Computed values

Within the Boltzmann equation for a metal (r2SCAN, scaled by Ziman's formula, with PBEsol's spin-orbit correction), TaNi5Zn2 [P4/mmm, no. 123] (spin-orbit: if heavy) is found to have a Ziman resistivity ρe-ph at T = 77 K (r²SCAN plus SOC correction, if any) of 7.06 uOhm cm.

HfZrW4 [F-43m, no. 216] was studied in the Boltzmann equation for a metal (r2SCAN, scaled by Ziman's formula, with PBEsol's spin-orbit correction), where its Ziman resistivity ρe-ph at T = 77 K (r²SCAN plus SOC correction, if any) equals 1.64 uOhm cm.

CrB-type TaB was studied in the Boltzmann equation for a metal (r2SCAN, scaled by Ziman's formula, with PBEsol's spin-orbit correction), where its Ziman resistivity ρe-ph at T = 77 K (r²SCAN plus SOC correction, if any) equals 1.11 uOhm cm.

Hf2Cd [I4/mmm, no. 139] was studied in the Boltzmann equation for a metal (r2SCAN, scaled by Ziman's formula, with PBEsol's spin-orbit correction), where its Ziman resistivity ρe-ph at T = 77 K (r²SCAN plus SOC correction, if any) equals 7.68 uOhm cm.

Within the Boltzmann equation for a metal (r2SCAN, scaled by Ziman's formula, with PBEsol's spin-orbit correction), B2 OsSi is found to have a Ziman resistivity ρe-ph at T = 77 K (r²SCAN plus SOC correction, if any) of 1.11 uOhm cm.

CrB-type WB was studied in the Boltzmann equation for a metal (r2SCAN, scaled by Ziman's formula, with PBEsol's spin-orbit correction), where its Ziman resistivity ρe-ph at T = 77 K (r²SCAN plus SOC correction, if any) equals 1.88 uOhm cm.

Within the Boltzmann equation for a metal (r2SCAN, scaled by Ziman's formula, with PBEsol's spin-orbit correction), BiIn4Te3 [I4/mmm] is found to have a Ziman resistivity ρe-ph at T = 77 K (r²SCAN plus SOC correction, if any) of 5.44 uOhm cm.

Y2PPo [I41/amd, no. 141] (spin-orbit: if heavy) was studied in the Boltzmann equation for a metal (r2SCAN, scaled by Ziman's formula, with PBEsol's spin-orbit correction), where its Ziman resistivity ρe-ph at T = 77 K (r²SCAN plus SOC correction, if any) equals 9.58 uOhm cm.

Within the Boltzmann equation for a metal (r2SCAN, scaled by Ziman's formula, with PBEsol's spin-orbit correction), Hf2ZnC [Cmcm, no. 63] is found to have a Ziman resistivity ρe-ph at T = 77 K (r²SCAN plus SOC correction, if any) of 5.27 uOhm cm.

Within the Boltzmann equation for a metal (r2SCAN, scaled by Ziman's formula, with PBEsol's spin-orbit correction), Li3CdTl2 [P4/mmm, no. 123] is found to have a Ziman resistivity ρe-ph at T = 77 K (r²SCAN plus SOC correction, if any) of 4.27 uOhm cm.

Y3HfN4 [C2/m, no. 12] (spin-orbit: if heavy) was studied in the Boltzmann equation for a metal (r2SCAN, scaled by Ziman's formula, with PBEsol's spin-orbit correction), where its Ziman resistivity ρe-ph at T = 77 K (r²SCAN plus SOC correction, if any) equals 0.97 uOhm cm.

Rh5Pt2 [C2/m] (spin-orbit: if heavy) was studied in the Boltzmann equation for a metal (r2SCAN, scaled by Ziman's formula, with PBEsol's spin-orbit correction), where its Ziman resistivity ρe-ph at T = 77 K (r²SCAN plus SOC correction, if any) equals 1.58 uOhm cm.

Within the Boltzmann equation for a metal (r2SCAN, scaled by Ziman's formula, with PBEsol's spin-orbit correction), Mg3Ir2P2 [Cmcm, no. 63] is found to have a Ziman resistivity ρe-ph at T = 77 K (r²SCAN plus SOC correction, if any) of 16.95 uOhm cm.

Within the Boltzmann equation for a metal (r2SCAN, scaled by Ziman's formula, with PBEsol's spin-orbit correction), Li8Au [I4/mmm, no. 139] is found to have a Ziman resistivity ρe-ph at T = 77 K (r²SCAN plus SOC correction, if any) of 3.02 uOhm cm.

Hf4WN4 [I4/m, no. 87] was studied in the Boltzmann equation for a metal (r2SCAN, scaled by Ziman's formula, with PBEsol's spin-orbit correction), where its Ziman resistivity ρe-ph at T = 77 K (r²SCAN plus SOC correction, if any) equals 5.86 uOhm cm.

Within the Boltzmann equation for a metal (r2SCAN, scaled by Ziman's formula, with PBEsol's spin-orbit correction), Hf2Ti3C4 [C2/m, no. 12] (spin-orbit: if heavy) is found to have a Ziman resistivity ρe-ph at T = 77 K (r²SCAN plus SOC correction, if any) of 1.58 uOhm cm.

Lu3HfAs4 [Cmmm] was studied in the Boltzmann equation for a metal (r2SCAN, scaled by Ziman's formula, with PBEsol's spin-orbit correction), where its Ziman resistivity ρe-ph at T = 77 K (r²SCAN plus SOC correction, if any) equals 3.17 uOhm cm.

Within the Boltzmann equation for a metal (r2SCAN, scaled by Ziman's formula, with PBEsol's spin-orbit correction), HfNb2C3 [P-3m1, no. 164] is found to have a Ziman resistivity ρe-ph at T = 77 K (r²SCAN plus SOC correction, if any) of 3.41 uOhm cm.

TlHfTe2 [P-3m1] was studied in the Boltzmann equation for a metal (r2SCAN, scaled by Ziman's formula, with PBEsol's spin-orbit correction), where its Ziman resistivity ρe-ph at T = 77 K (r²SCAN plus SOC correction, if any) equals 15.79 uOhm cm.

Ba2PtGe3 [Fmmm, no. 69] was studied in the Boltzmann equation for a metal (r2SCAN, scaled by Ziman's formula, with PBEsol's spin-orbit correction), where its Ziman resistivity ρe-ph at T = 77 K (r²SCAN plus SOC correction, if any) equals 26.06 uOhm cm.

ScHf3N4 [Cmmm, no. 65] (spin-orbit: if heavy) was studied in the Boltzmann equation for a metal (r2SCAN, scaled by Ziman's formula, with PBEsol's spin-orbit correction), where its Ziman resistivity ρe-ph at T = 77 K (r²SCAN plus SOC correction, if any) equals 1.69 uOhm cm.

Sc2BiSe [R-3m, no. 166] was studied in the Boltzmann equation for a metal (r2SCAN, scaled by Ziman's formula, with PBEsol's spin-orbit correction), where its Ziman resistivity ρe-ph at T = 77 K (r²SCAN plus SOC correction, if any) equals 7.84 uOhm cm.

MgNi2Sn2 [P-3m1] (spin-orbit: if heavy) was studied in the Boltzmann equation for a metal (r2SCAN, scaled by Ziman's formula, with PBEsol's spin-orbit correction), where its Ziman resistivity ρe-ph at T = 77 K (r²SCAN plus SOC correction, if any) equals 1.39 uOhm cm.

Hf3InC2 [P63/mmc] was studied in the Boltzmann equation for a metal (r2SCAN, scaled by Ziman's formula, with PBEsol's spin-orbit correction), where its Ziman resistivity ρe-ph at T = 77 K (r²SCAN plus SOC correction, if any) equals 2.78 uOhm cm.

Within the Boltzmann equation for a metal (r2SCAN, scaled by Ziman's formula, with PBEsol's spin-orbit correction), AlHf3N2 [P63/mmc] is found to have a Ziman resistivity ρe-ph at T = 77 K (r²SCAN plus SOC correction, if any) of 6.89 uOhm cm.

Hf3ZrC2 [R-3m] was studied in the Boltzmann equation for a metal (r2SCAN, scaled by Ziman's formula, with PBEsol's spin-orbit correction), where its Ziman resistivity ρe-ph at T = 77 K (r²SCAN plus SOC correction, if any) equals 5.50 uOhm cm.

Within the Boltzmann equation for a metal (r2SCAN, scaled by Ziman's formula, with PBEsol's spin-orbit correction), HfTi2Al5 [I4/mmm, no. 139] is found to have a Ziman resistivity ρe-ph at T = 77 K (r²SCAN plus SOC correction, if any) of 1.88 uOhm cm.

Li5Sn2 [R-3m, no. 166] was studied in the Boltzmann equation for a metal (r2SCAN, scaled by Ziman's formula, with PBEsol's spin-orbit correction), where its Ziman resistivity ρe-ph at T = 77 K (r²SCAN plus SOC correction, if any) equals 2.67 uOhm cm.

Within the Boltzmann equation for a metal (r2SCAN, scaled by Ziman's formula, with PBEsol's spin-orbit correction), Hf4MoIr3 [I4/mmm, no. 139] is found to have a Ziman resistivity ρe-ph at T = 77 K (r²SCAN plus SOC correction, if any) of 4.51 uOhm cm.

Within the Boltzmann equation for a metal (r2SCAN, scaled by Ziman's formula, with PBEsol's spin-orbit correction), Y2Ir3Al [R-3m, no. 166] is found to have a Ziman resistivity ρe-ph at T = 77 K (r²SCAN plus SOC correction, if any) of 8.15 uOhm cm.

NaPt5Be4 [Pmmm, no. 47] (spin-orbit: if heavy) was studied in the Boltzmann equation for a metal (r2SCAN, scaled by Ziman's formula, with PBEsol's spin-orbit correction), where its Ziman resistivity ρe-ph at T = 77 K (r²SCAN plus SOC correction, if any) equals 2.28 uOhm cm.

Ba2Au3Si [Imm2, no. 44] (spin-orbit: if heavy) was studied in the Boltzmann equation for a metal (r2SCAN, scaled by Ziman's formula, with PBEsol's spin-orbit correction), where its Ziman resistivity ρe-ph at T = 77 K (r²SCAN plus SOC correction, if any) equals 13.29 uOhm cm.